Simulation summary

We ran LDA on a neutral Cd interstitial in CdHg2SeTe2 [Cm] (36-atom cell) and found that its highest spin magnetic moment among all atomic sites is 0.000 μB.